DFT results

When recoil-free γ-ray resonance absorption by tin-119 in tetragonal MgIn$_2$Sn (space group No. 99) is calculated with r²SCAN, the Sn Mössbauer isomer shift with respect to CaSnO$_3$ or SnO$_2$ is 2.66 mm/s, the quadrupole splitting (QS) at the Sn site is 0.31 mm/s, the Sn-site V$_{zz}$ is -3.70 ×10²¹ V/m² and the η$_Q$(Sn) is 0.00.